Computed values

formula & symmetry & case & functional & remark & result \\
\hline
hydroxylated wurtzite ZnO(0001), with 5.6 bridging OH per nm² & - & C atom (in CH4InO; bonded to 3 H and In) of the adsorbed product of the step O-InMe2* + H2O → O-InMe(OH)* + CH4 (earlier: InMe3 binds at O-H and loses Me as CH4), coverage 0.92 per nm² & HSE06 ΔSCF on r2SCAN+rVV10 geometries & its lab check passed, but had no case like this; the slab has an unscreened polarization field; the slab's own field lowers the top's lines by roughly 0.2 eV against the substrate's; the product may have lower forms & EB(C 1s) (adsorbate-free surface E_vac = 0, calibrated to one experimental line) 287.79 eV \\
Co & Fm3̄m, No. 225 & isolated 0.4 nm thick (111) slab, 2-atomic-layer-thick film & r2SCAN on rescaled PBEsol geometries & - & largest atomic moment, m_max 1.89 μ_B; net total of the atom-resolved magnetic moments (2-atom cell) 3.78 μ_B \\
amorphous In-Ga-Zn oxide (In:Ga:Zn = 2:1:1) & - & H atom (neighbours Ga at 1.78 Å (which has 2 O), Zn at 1.80 Å (3 O), In at 2.23 Å (5 O); nearest O at 2.67 and 2.79 Å) at an O vacancy holding one H (charge 0; as H on metal; the missing O was bonded to 1 In, 1 Ga and 1 Zn; nearest metals Zn at 2.0 Å, Ga at 2.2 Å, In at 2.2 Å, Ga at 3.0 Å and Zn at 3.5 Å) & r²SCAN & not checked against measurements; a learned potential made the glass; the structure isn't a minimum in HSE06; it may ionize in a larger cell; this form is never the stable one in HSE06 & Fermi contact term of the ¹H hyperfine interaction 90.2 MHz; smallest-magnitude principal value of the ¹H hyperfine tensor 85.6 MHz; ¹H hyperfine coupling tensor principal component (intermediate in magnitude) 85.9 MHz; ¹H HFCC (largest-magnitude principal component) 99.1 MHz \\
Cp adsorbed on Al/Ni-terminated NiAl(110) precovered with 0.6 Ni(Cp) per nm² & - & 1.64 nm² cell & r2SCAN+rVV10//rev-vdW-DF2 & the same calculation in rev-vdW-DF2 missed its lab check on clean surfaces; the clean surface's cell may differ in width & weakening of adsorption relative to the clean surface (positive if weaker) 0.03 eV \\